Simulation summary

Formula; Space group; Case; Theory; Remark; Specific surface energy [J m⁻²]; measured
ZnP2; Pna21; (100) surface, 4.6 Å film; r2SCAN meta-GGA; -; 0.6; -
ordered In0.6Al0.4Sb; #44; (100)-oriented surface, 6.8 Å film; DFT (PBEsol); -; 0.5; -
CdPb2S2Se; #1; (010)-oriented surface, 8.4 Å film; HSE06 hybrid DFT; -; 0.2; -
ZnPtSr2; #11; (010)-oriented surface, 4.4 Å film; r2SCAN+SOC; doubtful: it includes the strain energy of another functional's geometry; 0.6; -
CuAg2Mg; #119; (100)-oriented surface, 5.9 Å film; DFT-LDA; doubtful: it includes the strain energy of another functional's geometry; 1.3; -
wurtzite cadmium oxide; -; (11-20)-oriented surface, 9.1 Å film; r2SCAN meta-GGA; doubtful: it includes the strain energy of another functional's geometry; 1.0; CdO (Fm-3m): mean surface energy 0.5 J/m² (rough surface enthalpy from heat of dissolution of powder, heat of solution calorimetry)
Ni2ZrSi2; #129; (100)-oriented surface, 5.7 Å film; r2SCAN+rVV10; doubtful: it includes the strain energy of another functional's geometry; 2.3; -
PtMg2SrSi; #107; (100)-oriented surface, 8.8 Å film; PET-OMat-S (machine-learned potential); -; 0.9; -
RbSbF3Br; #2; (010)-oriented surface, 20.4 Å film; SOGGA; doubtful: it includes the strain energy of another functional's geometry; 0.2; -
Al3Ag4; #12; (001)-oriented surface, 13.0 Å film; EAM (force field); -; 1.1; -
Pb4GeSe5; I4; (110) surface, 13.4 Å film; r2SCAN meta-GGA; -; 0.3; -
GaTi4GeN2; #187; (11-20)-oriented surface, 4.5 Å film; vdW-DF3-opt1; doubtful: it includes the strain energy of another functional's geometry; 2.3; -
AgInSe2; Pna21; (100) surface, 14.6 Å film; rMS-RPBEl; doubtful: it includes the strain energy of another functional's geometry; 0.2; -
MgCd4Se2Te3; R3m; (11-20) surface, 6.7 Å film; BEEF-vdW; doubtful: it includes the strain energy of another functional's geometry; 0.3; -
Sr2HfTe4; Pbam; (010) surface, 19.7 Å film; DFT (PBEsol); -; 0.5; -
VTi2Si2; #127; (100)-oriented surface, 6.4 Å film; PBEsol+SOC; -; 2.9; -
V3Ti; #63; (001)-oriented surface, 8.4 Å film; DFT (PBEsol); -; 2.3; -
ZnInPS; R3m; (11-20) surface, 4.0 Å film; r2SCAN meta-GGA; -; 0.5; -
GaBiO3; #62; (100)-oriented surface, 8.4 Å film; PBEsol+D3(BJ); doubtful: it includes the strain energy of another functional's geometry; 1.3; -
TlLi2AsS4; #121; (100)-oriented surface, 9.9 Å film; HSE06 hybrid DFT; -; 0.2; -
Pd3Mo2; #139; (001)-oriented surface, 9.9 Å film; vdW-DF3-opt2; doubtful: it includes the strain energy of another functional's geometry; 1.7; -
Ga3NiBa; #107; (100)-oriented surface, 6.6 Å film; HSE06 hybrid DFT; doubtful: it includes the strain energy of another functional's geometry; 0.8; -
AlPdSrBa; #160; (11-20)-oriented surface, 4.4 Å film; HSE03; doubtful: it includes the strain energy of another functional's geometry; 0.5; -
NaRbS; #129; (100)-oriented surface, 4.7 Å film; SCAN; doubtful: it includes the strain energy of another functional's geometry; 0.3; -